First-principles data

- rocksalt titanium monocarbide in Fm-3m: PBEsol+DMFT largest local d moment surviving at long times in the paramagnet 0.000 Bohr magnetons, maximum short-time (τ = 0) d-shell moment 1.484 Bohr magnetons, ratio of the quasiparticle effective mass to the band mass 1.038
- Al3Ge3Nb2Ni4 in I4/mmm: PBEsol+DMFT largest local d moment surviving at long times in the paramagnet 0.079 Bohr magnetons, maximum short-time (τ = 0) d-shell moment 1.692 Bohr magnetons, ratio of the quasiparticle effective mass to the band mass 1.103